At the AM05 level, TiZr$_{2}$V intermetallic in F$\bar{4}$3m, cubic shows a net magnetic moment μ of 0.4 μ_B/atom.
At the AFQMC level, Al2Te4Se in I4/m shows a cohesive energy of the solid of 3.080 eV per atom.
According to DFT-r2SCAN, PtNiCuAl$_{3}$ intermetallic in P4mm, tetragonal has a unit-cell parameter a of 2.979 angstrom, a lattice parameter c of 8.816 angstrom, a ρ$_{calc}$ of 8.454 g/cc and a nearest-neighbor distance averaged over all atoms of 2.545 angstrom.
At the DFT-r2SCAN level, LiRh$_{2}$Al intermetallic in Fm$\bar{3}$m, cubic shows a unit-cell parameter a of 5.870 angstrom, a ρ$_{calc}$ of 7.872 g/cc and a nearest-neighbor distance averaged over all atoms of 2.542 angstrom.